Simulation summary

| compound | space group | system | theory | result |
|---|---|---|---|---|
| tetragonal Ta2SiC | P4/mmm | - | TPSS | near-Fermi-level density of states (DOS, window half-width ≈ 0.4 eV) 0.458 states/eV per atom |
| Pt4GeSi3 | Pmc21 | neutral Si-on-Ge antisite, 32-atom cell | r2SCAN | near-Fermi-level density of states (DOS, window half-width ≈ 0.4 eV) 0.244 states/eV per atom |
| rhombohedral TiNbCN | R3m | - | rev-vdW-DF2 | near-Fermi-level density of states (DOS, window half-width ≈ 0.4 eV) 0.349 states/eV per atom |
| A15 triniobium aluminide | - | In(Al), 1 in 8 | PBE | near-Fermi-level density of states (DOS, window half-width ≈ 0.4 eV) 1.253 states/eV per atom |
| trigonal Ta2AgCu3 | P3m1 | - | r2SCAN | near-Fermi-level density of states (DOS, window half-width ≈ 0.4 eV) 0.543 states/eV per atom |
| orthorhombic RhAg3 | Cmmm | - | revTPSS | near-Fermi-level density of states (DOS, window half-width ≈ 0.4 eV) 0.665 states/eV per atom |
| tetragonal Fe2Co3Ni3 | P-4m2 | - | optB88-vdW | near-Fermi-level density of states (DOS, window half-width ≈ 0.4 eV) 0.896 states/eV per atom; spin polarisation near the Fermi level -38.48 %; largest on-site spin moment 2.619 Bohr magnetons |
| monoclinic Ti8Si7Ge | P2/m | Ge(Si)⁰ (site 2 of 5), 32-atom cell | PBE | near-Fermi-level density of states (DOS, window half-width ≈ 0.4 eV) 0.623 states/eV per atom |
| tetragonal aluminium | I4/mmm | Si(Al), 1 in 36 | r2SCAN | near-Fermi-level density of states (DOS, window half-width ≈ 0.4 eV) 0.353 states/eV per atom |
| orthorhombic HfZrTi2N4 | Pmmm | v(Hf)⁰, 32-atom cell | PBE | near-Fermi-level density of states (DOS, window half-width ≈ 0.4 eV) 0.395 states/eV per atom |
| monoclinic Pt2GeSi | P21/m | As(Ge), 25% As | PBEsol | near-Fermi-level density of states (DOS, window half-width ≈ 0.4 eV) 0.324 states/eV per atom |
| Ti2TaPd3Ge3 | Amm2 | - | r2SCAN | near-Fermi-level density of states (DOS, window half-width ≈ 0.4 eV) 0.524 states/eV per atom |
| rhombohedral Ti2CN | R-3m | N(C)⁰, 28-atom cell | r2SCAN | near-Fermi-level density of states (DOS, window half-width ≈ 0.4 eV) 0.313 states/eV per atom |
| SnSi3Ge4 | P3m1 | Mn substituting for Si (next to 3 Ge and 1 Si), 1 in 12 | LDA | near-Fermi-level density of states (DOS, window half-width ≈ 0.4 eV) 0.139 states/eV per atom; spin polarisation near the Fermi level 21.49 %; net magnetic moment of the simulation cell (spin only) 3.371 Bohr magnetons; largest on-site spin moment 3.614 Bohr magnetons |
| HfPtSe2Te2 | - | sheet | PBEsol | near-Fermi-level density of states (DOS, window half-width ≈ 0.4 eV) 0.257 states/eV per atom |
| Pt2In3Sn | R3m | Ag substituting for In (site 1 of 3), 16.7% Ag | PBEsol | near-Fermi-level density of states (DOS, window half-width ≈ 0.4 eV) 0.360 states/eV per atom |